First-principles data

Compound  Symmetry  Method  Elastic Debye temperature [K]
Nb4CN3  Pm  DFT-PBEsol  444.0
Mg$_2$YN  R$\bar{3}$m, #166  DFT-PBEsol  347.8
Rh$_3$Zn$_5$  Cmmm, #65  DFT-PBEsol  326.6
BaSrZrPdO$_6$  F$\bar{4}$3m, #216  hybrid DFT (HSE06)  552.4
ordered HgS$_{0.75}$Se$_{0.25}$  I4/mmm, #139  vdW-DF-C09  198.9
Y2C3N6  C2/m  DFT-PBEsol  509.8
Bi$_4$As$_2$Se$_3$O  Cm, #8  DFT-PBEsol  162.0
TiRhAg  C2/c, #15  hybrid DFT (HSE06)  272.8
Cu2HgSnSSe3  Cm  PET-MAD-S 1.6 (machine-learned potential)  213.9
Sr$_6$PtAg  Amm2, #38  DFT-PBEsol  148.6
Zn$_2$SnTe$_4$  I$\bar{4}$, #82  hybrid DFT (HSE06)  188.6
TaNbBi2O10  Amm2  hybrid DFT (HSE06)  241.2